Calculated properties

At the PET-OMat-S+D3(BJ) (machine-learned potential) level, Ca3Zn5S5Se3 in P3m1 shows a volume of 24.4 Å³ per atom.